First-principles data

## GaAlSb2 [P3m1], (11-20) surface, 6.6 Å film
PBEsol results
ionization energy: 5.04 eV

## HfPtS4 [P2/m], sheet, 1 layer
rev-vdW-DF2 results
computed bandgap: 0.87 eV

## trigonal GaInSSe [P3m1], isolated sheet, 4L
PBE+D3(BJ) results
m_e*: 0.17 m_e

## NbVO5 [P1]
PBE+U results
computed largest energy gap near the Fermi level: 1.954 eV
computed highest occupied to lowest unoccupied eigenvalue gap: 1.954 eV